Computed values

Within HSE06@PBE, a sheet of BiSb3Te6 is found to have an E_vac − E_CBM of 4.03 eV.